Calculated properties

| Formula | Space group | System | Theory | Remark | Result |
|---|---|---|---|---|---|
| Ag at the coincidence boundary between Mo (110) and Ru (0001) | - | 1 solute per 1.05 nm², 15:16 surface unit cell match, twist angle 24.7°, Ru strain 3% and 0.9% | RPBE | the same calculation in r2SCAN missed its lab check; an idealized interface, with no sites tried inside the Ru | Rice-Wang change in work of separation per solute atom, solute on the Mo fracture surface (negative if embrittling) -1.47 eV |
| hydrolysis of the Sn–O bond in the SnO₂ cluster model Sn(OH)₃-OSn(OH)₃ by H2O in aqueous solution | - | neat H₂O, hydrolytic route, 6 added explicit H₂O | ωB97M-V/SMD//B3LYP-D4 | this method missed its lab check; a structure keeps a stray imaginary mode; includes the metal's uptake of water; the metal may hold too few waters; forms with a further bridge, which can be much lower, were left out | electronic energy change on forming the reactant complex from the isolated reactants -198.1 kJ mol⁻¹ |
| SiMe3(NMe2) adsorbed on Ge(111), with one H on each top Ge atom | - | 0.80 intact molecules per nm² | rev-vdW-DF2//r2SCAN+rVV10 | not checked against measurements | adsorption energy E_ads (negative = exothermic) -0.40 eV |
| zinc-blende GaAs | F-43m | C on As's site next to a vacancy of As, charge -1, spin 1/2, about C1 symmetry, nucleus: As with 4 Ga at 2.44 to 2.49 Å, 2.49 Å from the atom with the most spin | hybrid DFT (HSE06) | this charge is never the stable one; the isotropic part lacks core polarization; in a test radical the isotropic part was over 25% off the all-electron value | ⁷⁵As A-tensor principal value closest to zero 102 MHz; intermediate-magnitude principal value of the ⁷⁵As hyperfine tensor 107 MHz; largest-magnitude principal value of the ⁷⁵As hyperfine tensor 153 MHz |
| monoclinic ZrO₂ | P2₁/c, monoclinic | niobium-carbon pair (Nb(Zr)–C(O)), charge -2, spin 1/2, on the O site with 4 Zr at a mean 2.21 Å, about C1 symmetry, nucleus: Zr with 6 O at 2.08 to 2.30 Å and 1 C at 2.15 Å, 3.3 Å from the atom with the most spin | hybrid DFT (HSE06) | hardly checked against measurements for such a metal; the isotropic part is numerically unsure by about 3 MHz; the isotropic part lacks core polarization | ⁹¹Zr hyperfine interaction tensor eigenvalue closest to zero 5.11 MHz; ⁹¹Zr hyperfine interaction tensor eigenvalue of second-largest magnitude 5.53 MHz; largest-magnitude principal value of the ⁹¹Zr hyperfine tensor 6.59 MHz |
| calcium and silicon co-doped AlN, hexagonal BN-like polymorph with planarity enforced, 16.7% and 16.7% of cation sites respectively | - | εxx = εyy = +1% referred to the wurtzite phase's (0001) plane, one SQS realization, Al₃₂Ca₈Si₈N₄₈ | r2SCAN+rVV10 | not checked against measurements | unit-cell dimension a 3.212 angstrom; lattice parameter c 4.606 angstrom |
| tungsten (110) surface with a half-monolayer (2×1) oxygen overlayer in threefold hollow sites, after adsorption of 14.2 chlorine atoms per square nanometer | - | removal of one surface atom as WCl3(g), in-plane supercell area: 1.13 nm2 | rev-vdW-DF2//r2SCAN+rVV10 | not checked against measurements; a rebuilt layer, which a real surface needn't reach; an upper bound | removal energy at the easiest site found, with any ligands taken from the surface 2.80 eV |
| CdTe | - | nitrogen-for-tellurium substitution (N(Te)), using elemental reference phases for the atomic chemical potentials | rev-vdW-DF2 with HSE06 band edges | not checked against measurements | ΔHf (EF = E_VBM + Eg/2) 2.53 eV; energetically most favorable charge state, Fermi level halfway between VBM and CBM -1 e |
| substitutional S on the O site near the interface of amorphous HfO₂ on monolayer MoS₂ | - | distance to interface 2 = 1.4 Å, in a-HfO₂, Hf coordination number 3 | HSE06+D3(BJ) | one site in one model; a nearby site is lower; a lower state of another sort isn't counted; includes a wider rearrangement of the stack; not converged with the cell's size; an unsure charge correction; its depth differs with its charge; this method missed its lab check | effective correlation energy U_eff at charge state +4 1.20 eV |
| amorphous InGaZnO4 with 6.9 OH per nm² | - | band of the bend of OH bonded to two Zn (the lower in wavenumber of 2 such; one mode per cell) at the reacting site before the step O-SiH3* + H2O → O-SiH2(OH)* + H2 (earlier: SiH3(NiPr2) binds at O-H and loses NiPr2 as HNiPr2), 1.2 nm² cell | r2SCAN+rVV10 | not checked against measurements; one small patch, and a learned potential made the glass | integrated IR absorption intensity per cell, polarised along the surface normal 0.0 km/mol |
| the aqueous cleavage of the Al-P bond of Al(OH)2(H2O)-PH2 (a cluster model of AlP) by HBr | - | 3 further explicit waters, etchant at 1 mol/L, its parts already together, a path on which the metal first binds the new group | ωB97M-V/C-PCM//B3LYP-D4 | this method missed its lab check; the change with temperature is unreliable; the metal has fewer neighbors than in many solids, so may react far more easily than its film; the metal may hold too few waters; ωB97M-V's barriers on metals are below measured ones | decadic logarithm of the Eyring–Polanyi rate per bond in s⁻¹ at 80 °C with the pre-formed etchant complex at 1 mol dm⁻³ 7.2 |
| H₂* splitting into 2 H* on Rh(211) precovered with 2.2 MeCp per nm² | - | periodic surface cell of 1.78 square nanometres | rev-vdW-DF2 | not checked against measurements; an adsorbed state may be short-lived; it may split as it lands | reaction energy with each species adsorbed separately -0.58 eV |
| O₂ on clean Re(0001) | - | 0.95 intact molecules per nm² | rev-vdW-DF2 | the same calculation in r2SCAN+rVV10 missed its lab check; at best metastable, as a reacted form is lower in r2SCAN+rVV10 | adsorption energy E_ads (negative = exothermic) -1.19 eV |
| non-crystalline Ga-Zn oxide of metal composition Ga:Zn = 1:5 | - | O atom (bonded to 5 Zn at 2.01 to 2.13 Å), defect-free, melt-quenched sample 3 | r2SCAN with semicore states | such values missed their lab check; a learned potential made the glass | nuclear quadrupole coupling constant C_Q of ¹⁷O 2.48 MHz |
| Al4Sb3As | P-43m | Si on As's site, an ordered alloy | HSE06 + a hydrogenic model with r2SCAN's band mass | spin-orbit coupling matters here, and is left out; not checked against measurements | acceptor level (1-/0) above Ev 0.06 eV; acceptor level (1-/0) below Ec 1.37 eV |
| bulk crystalline InF₃ | R-3c | etch reaction InF3(s) + CF3COOH(g) → InF2(CF3COO)(g) + HF(g) | rev-vdW-DF2//r2SCAN+rVV10 | only r2SCAN+rVV10 has a lab check's verdict | overall reaction energy per atom removed 2.47 eV |
| [Sb(C₂H₄NO₂)₂(OH)(H₂O)]⁰(aq) | - | distorted pentagonal pyramidal, singlet, ligand bound by 2 amine N and 2 carboxyl O; ligand, in any protonation state: glycinate | B3LYP-D4/C-PCM with no outer waters | - | shortest antimony–carboxyl oxygen bond length 2.358 angstrom; maximum Sb–O(carboxyl) bond distance 2.418 angstrom; shortest Sb–N bond length to the ligand's amine N donors 2.365 angstrom; longest bond from Sb to a ligand amine N 2.402 angstrom; Sb–OH distance 2.012 angstrom; Sb–Ow bond distance 2.708 angstrom |
| gaseous MoOCl4 | - | name: tetrachlorooxomolybdenum | G0W0@ωB97X-D3(BJ)//ωB97X-D3(BJ) | not checked against measurements | binding energy of occupied level 13, counted from the highest, with levels of like energy grouped 30.0 eV |
| AlN | - | vacancy-boron pair (Va(Al)–B(Al)), charge state -2, C1 symmetry | DFT (r2SCAN) | - | d_min(B–N) at the defect 1.585 angstrom; net spin magnetic moment 1 μ_B |
| H2 adsorbed on Al/Rh-terminated RhAl(110) precovered with 4.9 I per nm² | - | 1.01 nm² cell | r2SCAN+rVV10//rev-vdW-DF2 | the same calculation in rev-vdW-DF2 missed its lab check on clean surfaces | E_ads (negative if bound) -0.27 eV |
| cobalt substituting for copper at the coincidence interface between Al-terminated θ-CuAl₂(001) and O-terminated α-quartz SiO₂(0001) | - | substituting for Cu 2.3 Å from the interface plane, one solute atom per 1.08 nm², matched at 3:5 surface cells, rotated by 15°, SiO₂ strained by 3.5% and -0.4% | DFT (r2SCAN) | not checked against measurements; an idealized interface, with no sites tried inside the SiO2; the partner has distorted | E_seg vs. substitutional solute in bulk CuAl₂ (E_seg < 0: segregation favored) -0.07 eV |
| amorphous Ga2O3 | - | O atom (bonded to 4 Ga; 3.01 Å from the defect) at interstitial H (charge +1; as a hydroxyl; nearest metals Ga at 2.5 Å, Ga at 2.5 Å, Ga at 2.6 Å, Ga at 2.8 Å and Ga at 2.8 Å) | DFT (r2SCAN) | such values missed their lab check; a learned potential made the glass; the sign means little, as η is near 1 | nuclear quadrupole coupling constant C_Q of ¹⁷O 2.35 MHz; EFG asymmetry parameter η 0.94 |
| clean AlAs(110) | - | reaction GaCl3(g) → GaCl2* + Cl* (dissociative adsorption; GaCl2 goes to the As atom and Cl to the Al atom) at two bonded surface atoms (bare Al and bare As), 1.36 nm² cell | rev-vdW-DF2//r2SCAN+rVV10 | not checked against measurements; other bonds change too | energy of reaction from isolated reactants to product -2.11 eV |
| Ta-on-Hf substitutional defect near the amorphous HfO₂/amorphous SiO₂ heterointerface | - | distance to interface 2 = 0.1 Å, in a-HfO₂, O coordination number 7 | HISS | one site in one model; includes a wider rearrangement of the stack; the same calculation in HSE06 missed its lab check | effective correlation energy U_eff at charge state 0 -0.01 eV |